- yttrium scandium indium nitride (YSc$_3$In$_2$N$_6$) in P3m1, No. 156: SOGGA calculated smallest direct gap 0.865 eV
- Au2AgIn in C2/m: DFT (PBEsol) mean distance from the In site to its 12 nearest neighbours 2.932 Å
- GaAlInB$_2$N$_5$ in Cm, No. 8, -2.4% biaxial strain in the (001) plane, other dimensions held: GW (G₀W₀@r2SCAN) calculated smallest direct gap 3.497 eV
- YPdZn2Al in Imm2: r2SCAN meta-GGA bulk modulus 96 GPa
- LaCdAsO in P4/nmm, No. 129: r2SCAN+rVV10 mean electron effective mass 0.27 electron masses
- intermetallic BaAlCu$_2$ in R3m, No. 160: HSE06 hybrid DFT density of states within about 0.2 eV of the Fermi level 0.547 states/eV per atom, mean Fermi velocity 5.521 10⁵ m/s, elastic constant C11 98.96 GPa, elastic constant C12 35.25 GPa, elastic constant C13 13.29 GPa, elastic constant C33 79.96 GPa
- Sr3InO in Pm-3m, -2% biaxial strain in the (001) plane: HSE03 calculated band gap 0.00 eV
- Ga2PSb in R3m: PET-OMAD-S+D3(BJ) (machine-learned potential) (remark: without LO-TO splitting) highest zone-center phonon frequency 358 cm⁻¹
- intermetallic TiNb$_2$Ru$_3$ in P4/mmm, No. 123: DFT (PBEsol) elastic constant C33 324.1 GPa, elastic constant C44 81.23 GPa, Poisson's ratio (Hill average) 0.360, longitudinal speed of sound in a polycrystal 5.948 km/s, transverse speed of sound in a polycrystal 2.782 km/s, elastic Debye temperature 378.1 K
- titanium nitride (Ti$_4$N$_3$) in Cmmm, No. 65, -0.75% uniaxial strain along [010]: MACE-MPA-0 (machine-learned potential) lowest optical phonon at the zone centre (negative if imaginary) 187.3 cm⁻¹
- ordered AgTe$_{0.5}$S$_{1.5}$ in Cc, No. 9: r2SCAN meta-GGA calculated smallest direct gap 1.571 eV
- RbSr$_3$ZnPAs$_2$ in Pmm2, No. 25: mBEEF volume 36.7 Å³ per atom
- intermetallic TaPdIn in Cmcm, No. 63: HSE06 hybrid DFT calculated band gap 0.00 eV
- SeOF$_2$ in P2$_1$/m, No. 11: vdW-DF3-opt1 (remark: without LO-TO splitting) highest zone-center phonon frequency 992 cm⁻¹
- intermetallic Au$_5$Sn in C2/m, No. 12: r2SCAN meta-GGA density of states within about 0.2 eV of the Fermi level 0.262 states/eV per atom
- TiZr$_3$SSe$_7$ in P3m1, No. 156: r2SCAN+D3(BJ) volume 24.3 Å³ per atom